KMgCuSe2 in P2/c; PET-OMat-S (machine-learned potential) (remark: without LO-TO splitting); highest-frequency Γ mode without LO–TO splitting 319 cm-1
potassium tantalum fluoride KTaF6 in Fm-3m, #225; hybrid DFT (HSE06) (remark: without LO-TO splitting); highest-frequency Γ mode without LO–TO splitting 706 cm-1
chromium aluminum chloride CrAlCl6 in R-3, #148; HSE12s (remark: without LO-TO splitting); highest-frequency Γ mode without LO–TO splitting 347 cm-1
Ca-Ag-In compound CaAg2In in Fm-3m, #225, 3 GPa; PET-MAD-S 1.6 (machine-learned potential) (remark: without LO-TO splitting); highest-frequency Γ mode without LO–TO splitting 214 cm-1